With DFT-PBEsol, we obtain for the (010) AgAu$_{2}$Pt$_{3}$ surface in Amm2 (6.9 Å thin film) a work function of 5.00 eV.

Calculations on a (10-10) film of LiAg (about 8 Å thick, with Zn for the outermost Li) with DFT-PBE yield a work function of 4.15 eV.

Calculations on a neutral Sn monovacancy in a sheet of OSn (36-atom supercell) with hybrid DFT (HSE06) (remark: doubtful: this k-mesh is coarse for a metal) yield a work function of 5.57 eV.

Calculations on the (010) MoTaW surface in Fmm2 (11.5 Å thin film) with DFT-PBE yield a work function of 4.65 eV.

With r2SCAN+D3(BJ)-ATM, we obtain for the (11$\bar{2}$0) Al$_{7}$Ga surface in R$\bar{3}$m (6.9 Å thin film) a work function of 4.12 eV.

With DFT-PBE, we obtain for the (110) surface of ZrOs in Pm-3m (11.6 Å film) a work function of 4.33 eV.

Calculations on the (100) Ni$_{3}$Pt surface in C2/m (12.7 Å thin film) with DFT-PBE yield a work function of 5.20 eV.

Calculations on the (100) Hf$_{3}$N$_{4}$Nb surface in C2/m (10.4 Å thin film) with DFT (r2SCAN) yield a work function of 4.23 eV.

Calculations on a 2D form of NbSe$_{4}$W in Cm (N = 2 layers) with DFT (r2SCAN) yield a work function of 5.56 eV.

With DFT (r2SCAN), we obtain for the (010) Al$_{2}$Bi$_{3}$Ga surface in Imm2 (6.7 Å thin film) a work function of 4.44 eV.

Calculations on the (001) surface of rock-salt ZrC in Fm-3m (18.7 Å film) with DFT-PBEsol yield a work function of 4.13 eV. When ZrC (Fm-3m) is measured, the work function is 3.8 eV.

Calculations on the (11-20) surface of rhombohedral Bi in R-3m (13.7 Å film) with optB88-vdW yield a work function of 4.08 eV. Measurements on Bi (R-3m) find a work function of 4.23 eV (photoelectric).